Calculated properties

We ran PET-OMat-S (machine-learned potential) on BeZnGe2N4 (I-4) and found that its min. optical phonon freq. at Γ (imag. as negative) is 190.7 cm-1, its directionally averaged lattice thermal conductivity κL at room temperature is 41.85 W m⁻¹ K⁻¹, its lattice thermal conductivity perpendicular to the c axis at room temperature is 40.64 W m⁻¹ K⁻¹, its c-axis lattice thermal conductivity at room temperature is 44.27 W m⁻¹ K⁻¹ and its isotopically pure lattice thermal conductivity κ_pure at room temperature, averaged over x, y and z is 49.11 W m⁻¹ K⁻¹.